Formula	Space group	Case	Method	Result
hexagonal MoPRu	P6̄2m, no. 189	using the ZrRuP cell parameters	DFT (r2SCAN)	density of states within about 0.2 eV of the Fermi energy 0.941 states/eV per atom
monoclinic AgCu₅	P2/m, no. 10	-	MACE-MPA-0 (machine-learned potential)	cell volume per atom 13 Å³ per atom
orthorhombic Ca₂O₃V	Immm, no. 71	uniaxially strained by -1.6% along [010]	DFT (r2SCAN)	cell volume per atom 12 Å³ per atom
monoclinic Al₆As₄InSb₃	C2/m, no. 12	-	DFT (PBEsol)	ΘD (elastic) 281.6 K